Computed values

reaction between 1 mol of MoF5 gas and 5/3 mol of (CH3)2NNH2 gas giving 1 mol of solid Mo, 5/3 mol of CH3NCH2 gas, 5/6 mol of N2 gas and 5 mol of HF gas
functional: ωB97M(2) with measured sublimation enthalpies
remark: the same calculation in ωB97M-V missed its lab check
ΔrH(298 K): -0.32 eV